First-principles data

## In3TeSe3 (space group R-3)
r2SCAN+rVV10 results
ρ: 5.69 g/cm^3
energy above the lowest-energy combination of other phases: 109 meV per atom
E_coh per atom: 3.15 eV/atom
density of states at the Fermi energy: 0.20 per eV per atom

## Mo2TcSe3I (space group P-1, no. 2)
r2SCAN+rVV10 results
ρ: 7.00 g/cm^3
energy above the lowest-energy combination of other phases: -40 meV per atom
E_coh per atom: 4.66 eV/atom

## Ag2HgSnSe3S (space group Cm, no. 8)
r2SCAN+rVV10 results
ρ: 6.27 g/cm^3
energy above the lowest-energy combination of other phases: 24 meV per atom
E_coh per atom: 2.98 eV/atom

## Sr2Ru3O10 (space group C2, no. 5)
DFT (r2SCAN) results
ρ: 5.33 g/cm^3
energy above the lowest-energy combination of other phases: 77 meV per atom
E_coh per atom: 5.02 eV/atom

## perovskite LaPdO3
r2SCAN+rVV10 results
ρ: 7.56 g/cm^3
energy above the lowest-energy combination of other phases: 33 meV per atom
E_coh per atom: 5.65 eV/atom
density of states at the Fermi energy: 0.33 per eV per atom

## FeB-type HfB (space group Pnma)
DFT-PBEsol results
ρ: 12.39 g/cm^3
energy above the lowest-energy combination of other phases: 33 meV per atom
density of states at the Fermi energy: 0.42 per eV per atom
observed: density 12.19 g/cm³ (orthorhombic)

## TiAs (space group P63/mmc, no. 194)
DFT (r2SCAN) results
ρ: 5.90 g/cm^3
energy above the lowest-energy combination of other phases: -156 meV per atom
E_coh per atom: 4.84 eV/atom
density of states at the Fermi energy: 0.47 per eV per atom

## ZrCo3Si2 (space group C2/m, no. 12)
DFT (r2SCAN) results
ρ: 7.00 g/cm^3
energy above the lowest-energy combination of other phases: 27 meV per atom
E_coh per atom: 5.46 eV/atom
density of states at the Fermi energy: 0.38 per eV per atom

## scheelite-type CaWO4
DFT (r2SCAN) results
ρ: 6.13 g/cm^3
energy above the lowest-energy combination of other phases: -135 meV per atom
E_coh per atom: 6.44 eV/atom
observed: density 6.12 g/cm³ (tetragonal, 293 K, X-ray density)

## monoclinic Lu4Al2O9
DFT (r2SCAN) results
ρ: 7.70 g/cm^3
energy above the lowest-energy combination of other phases: 41 meV per atom
E_coh per atom: 7.00 eV/atom

## LaFeSi (space group P4/nmm, no. 129)
DFT (r2SCAN) results
ρ: 5.98 g/cm^3
energy above the lowest-energy combination of other phases: 62 meV per atom
E_coh per atom: 4.90 eV/atom
density of states at the Fermi energy: 0.74 per eV per atom

## Au3Ge (space group I4/mmm, no. 139)
DFT (r2SCAN) results
ρ: 15.54 g/cm^3
energy above the lowest-energy combination of other phases: 137 meV per atom
E_coh per atom: 3.37 eV/atom
density of states at the Fermi energy: 0.25 per eV per atom

## LiVO(PO4)·2H2O (space group Cmce, no. 64)
r2SCAN+U results
ρ: 2.65 g/cm^3
energy above the lowest-energy combination of other phases: 16 meV per atom

## NdMn2Si2 (space group I4/mmm)
DFT (r2SCAN) results
ρ: 5.80 g/cm^3
energy above the lowest-energy combination of other phases: -82 meV per atom
density of states at the Fermi energy: 0.63 per eV per atom

## LaZrIr (space group P4/nmm, no. 129)
DFT-PBEsol results
ρ: 9.70 g/cm^3
energy above the lowest-energy combination of other phases: -2 meV per atom
density of states at the Fermi energy: 1.05 per eV per atom

## tetragonal PbTiO3 (space group P4mm)
r2SCAN+U results
ρ: 7.60 g/cm^3
energy above the lowest-energy combination of other phases: -21 meV per atom
observed: density 7.999 g/cm³ (tetragonal, single crystal)